First-principles data

According to LAK + Landauer transport, B at the Σ9 (221)[1-10] symmetric tilt grain boundary in fcc Cu (interstitial, 1.3 solute atoms per nm²) (remark: the same calculation in r2SCAN missed its lab check on pure metals' clean boundaries; may not be converged) has a change in specific resistance relative to the clean grain boundary of 0.017 fΩ m², an area-specific resistance of 0.272 fΩ m², a ⟨R⟩, average electron reflection probability of 23.6 % and a Landauer conductance per unit area of 0.8686 ×10¹⁵ S/m².
At the rev-vdW-DF2//r²SCAN+rVV10 level, O2 on the pristine trigonal α-quartz SiO2 (0001) surface closed by siloxane bridges (non-dissociative adsorption, θ = 0.70 nm⁻²) (remark: not checked against measurements) shows an adsorption energy (negative if bound) of -0.10 eV.
According to ωB97M-V/SMD//B3LYP-D4, the first transition state in the aqueous cleavage of the Si-N bond of Si(NH2)3-NHSiH3 (a cluster model of silicon nitride) by water (helped by acetic acid) (3 further explicit waters, etchant at 1 mol/L, associative path; at this point: Si-O forms) has a WBI of the Si–N bond to the leaving group of 0.78, an intrinsic atomic orbital partial charge on the central silicon atom of 1.74 e, a net atomic charge of the leaving N from IAO population analysis of -1.20 e and a bond order (Wiberg) of the nascent Si–O bond of 0.17.
At the r²SCAN on r²SCAN+rVV10 geometries level, a C atom (bonded to 3 H and Si; one of 2 alike) of intact adsorbed SiMe2(NMe2)2 on 0.25 ML O(hcp)/Ru(0001)-(2×2) (0.99 nm⁻² coverage) (remark: the hole is probably overscreened in this small cell; a charge-transfer final state, so the main line may lie higher) shows a QTAIM charge of C in the presence of the core hole, including the hole's charge of -1.42 e and a change in adsorbate Bader electron population from the ground state to the core-hole state (overestimates electron transfer) of 0.60.